Calculated properties

PBEsol gives a neutral Co-on-Zr antisite (14-fold site) in Zr6CoSn2 in P-62m (27-atom cell, from the pure elements) an E_f of 1.6 eV.